First-principles data

DFT (PBEsol) gives the point defect Na<sub>i</sub> in β-silicon nitride (charge state +1) (remark: rough, as an atom is too loosely held to be harmonic) a minimum principal value of the onsite force-constant tensor Φ<sub>ii</sub> of the sodium atom of 0.4 eV/Å², an on-site force constant of Na along the intermediate principal axis of 6.5 eV/Å² and an on-site IFC of Na (stiffest axis) of 6.5 eV/Å².